We ran AM05 on Cd4Se3S (No. 215) (remark: doubtful: it includes the strain energy of another functional's geometry) and found that its energy of mixing ΔE_mix (reference states: CdS and CdSe, both in space group F-43m) is 4.456 meV atom⁻¹.